Calculated properties

Crystal	System	Theory	Remark	Result
Al interstitial in a-W2C	starting positions at the largest voids, after relaxation, mean over sites	r2SCAN	this method missed its lab check; a learned potential made the glass; the glass settled further at some sites; single hops understate the barrier to diffusion	migration barrier of the lowest-energy single hop, relative to its starting site 2.06 eV; solution energy at the transition state of the lowest-barrier hop (bulk Al reference) 2.35 eV
Mo interstitial in a-Ni55W45	starting positions at the largest voids, after relaxation, mean over sites	r2SCAN	this method missed its lab check; a learned potential made the glass; other atoms move most in some hops; single hops understate the barrier to diffusion	migration barrier of the lowest-energy single hop, relative to its starting site 2.23 eV